First-principles data

Lu2SSe2 in Immm, uniaxial strain ε = -1% along [001] by HSE06 -> calculated electronic band gap 1.79 eV
Ga4NP2As in Cm by PBEsol+D3 (remark: doubtful: it includes the strain energy of another functional's geometry) -> formation energy -0.35 eV atom⁻¹
potassium lanthanum ruthenium oxide K2LaRuO6 in Fm-3m by MACE-MPA-0 (machine-learned potential) -> polycrystalline P-wave velocity 5.700 km/s, speed of sound (shear waves, polycrystal) 2.736 km/s, Debye temperature (elastic) 365.4 K
intermetallic Pd3Al7 in Im-3m by SevenNet-l3i5 (machine-learned potential) -> formation energy -0.59 eV atom⁻¹
Rb2N2F in C2/m by r2SCAN -> DOS within ~0.2 eV of EF 0.484 states/eV per atom
SnGeO3 in P-31m by rev-vdW-DF2 -> formation energy -1.40 eV atom⁻¹
Bi2Sb2STe5, 2D sheet by LDA -> calculated minimum direct band gap 0.992 eV
strontium manganese zinc phosphide SrMnZnP in P4/nmm by AM05 -> DOS within ~0.2 eV of EF 0.567 states/eV per atom, electron spin polarization in an energy window around EF -15.26 %, maximum site-projected spin moment 1.462 μB
SnGe3Se3Te in Pm, (001) plane strained biaxially by +2.4%, remaining dimensions unchanged by r2SCAN+rVV10 -> effective mass of electrons 0.27 m₀
intermetallic Rh4CuAl5 in P4/mmm, (001) plane strained biaxially by +2.4%, remaining dimensions unchanged by BLYP (remark: doubtful) -> DOS within ~0.2 eV of EF 0.378 states/eV per atom
Cd2Mg6S5Te3 in P3m1, +0.5% biaxial strain in the (0001) plane by HSE06 -> unit-cell edge length a 4.259 Å, unit cell dimension c 27.71 Å, ρ 3.486 g/cm^3, average nearest-neighbor distance 2.552 Å, shortest Mg–X distance (X in the first shell) 2.433 Å, maximum first-shell bond length around magnesium 2.798 Å
Fe in Fm-3m, +1.5% uniaxial deformation along [111], cell otherwise fixed by rMS-RPBEl (remark: doubtful) -> total magnetic moment per atom 2.49 Bohr magnetons per atom [measured: unstrained Fe (cubic): saturation moment per atom = 2.23 μB]